Calculations on monoclinic La₁₀Sb₃Se₇ (space group C2/m) with r2SCAN+rVV10 yield a mean Bader charge (La) of 1.56 e, a mean Bader charge (Sb) of -1.72 e and a mean Bader charge (Se) of -1.49 e. Calculations on triclinic C₁₈H₁₂MnN₂O₄ (space group P1̄) with r2SCAN+rVV10 yield a mean Bader charge (N) of -1.35 e, a mean Bader charge (H) of 0.09 e, a mean Bader charge (Mn) of 1.57 e, a mean Bader charge (C) of 0.29 e and a mean Bader charge (O) of -1.29 e. With DFT (r2SCAN), we obtain for monoclinic Ca₄PtZn (space group C2/c) a mean Bader charge (Ca) of 1.20 e, a mean Bader charge (Pt) of -2.36 e and a mean Bader charge (Zn) of -2.42 e. With r2SCAN+rVV10, we obtain for C8H8Cl2CoN4S2 (space group C2/c) a mean Bader charge (Co) of 1.23 e, a mean Bader charge (C) of 0.43 e, a mean Bader charge (N) of -1.33 e, a mean Bader charge (H) of 0.24 e, a mean Bader charge (S) of 0.04 e and a mean Bader charge (Cl) of -0.69 e. Calculations on monoclinic MnPd₄Al (space group C2/m) with DFT (r2SCAN) yield a mean Bader charge (Mn) of 0.89 e, a mean Bader charge (Pd) of -0.71 e and a mean Bader charge (Al) of 1.96 e. Calculations on alpha-mercury(I) molybdate (space group C2/c) with r2SCAN+rVV10 yield a mean Bader charge (Hg) of 0.65 e, a mean Bader charge (Mo) of 2.79 e and a mean Bader charge (O) of -1.02 e. Calculations on orthorhombic Ti₂As (space group Pnma) with DFT (r2SCAN) yield a mean Bader charge (Ti) of 0.97 e and a mean Bader charge (As) of -1.94 e. Calculations on cubic FeRh₆Ir (space group Fm3̄m) with DFT (r2SCAN) yield a mean Bader charge (Fe) of 0.84 e, a mean Bader charge (Rh) of -0.11 e and a mean Bader charge (Ir) of -0.21 e.